DFT results

At the r²SCAN level, the C54 TiSi<sub>2</sub>(001)/N-terminated TiN(111) coincidence interface containing interstitial B (one solute atom per 1.38 nm², matched at 7:19 surface cells, rotated by 4.2°, TiN strained by -3.1% and -3.6%, with a the shortest axis and c the longest) (remark: not checked against measurements; an idealized interface, with no sites tried inside the TiN; may depend strongly on the coverage; the host has moments that may be an artifact; the conductor would break within itself first; the fracture surfaces are metastable) shows a ΔE<sub>FS</sub> of an interstitial solute, bulk TiSi<sub>2</sub> site to TiSi<sub>2</sub> fracture surface (negative if bound) of -0.94 eV.